Simulation summary

We ran r2SCAN on HSE06 geometries on Zn on La's site in hexagonal La2O3 (space group P-3m1) (charge 0, spin 1/2, about Cs symmetry, nucleus: La with 7 O at 2.34 to 2.80 Å, 2.8 Å from the atom with the most spin, mean of 2 alike) (remark: a lower, rearranged state exists; the isotropic part lacks core polarization) and found that its A_iso(¹³⁹La) is -11.4 MHz and its lanthanum-139 axial hyperfine parameter b (with A∥ = a + 2b) is -1.13 MHz.